| compound | system | functional | E_vac − E_F [eV] |
|---|---|---|---|
| ZrTe2 (zirconium ditelluride) | 2D sheet | PBEsol | 4.9 |
| FeCuO4 | 2D sheet | PBEsol | 7.8 |